{"compound": "MoPt5", "space_group": "P4/mmm, no. 123", "method": "r2SCAN", "formation enthalpy [eV per atom]": -0.18}
{"compound": "Br6MoV", "space_group": "R-3, no. 148", "method": "PBEsol", "formation enthalpy [eV per atom]": -0.78}
{"compound": "Al5Pt4Ta", "space_group": "P4/mmm, no. 123", "method": "r2SCAN-L", "remark": "doubtful: it includes the strain energy of another functional's geometry", "formation enthalpy [eV per atom]": -0.77}
{"compound": "Co2Fe5Pd", "space_group": "Imm2, no. 44", "method": "SevenNet-0 (machine-learned potential)", "formation enthalpy [eV per atom]": -0.06}
{"compound": "Co5NiRu2", "space_group": "I4/mmm, no. 139", "method": "BEEF-vdW", "remark": "doubtful", "formation enthalpy [eV per atom]": 0.15}
{"compound": "Sc3AuGa3Ge2", "space_group": "P-62m", "method": "HSE06", "formation enthalpy [eV per atom]": -0.65}
{"compound": "PZr3", "space_group": "I-4, no. 82", "method": "r2SCAN", "formation enthalpy [eV per atom]": -0.92}
{"compound": "Ag2CdSSe3Zr", "space_group": "Amm2, no. 38", "method": "r2SCAN", "formation enthalpy [eV per atom]": -0.72}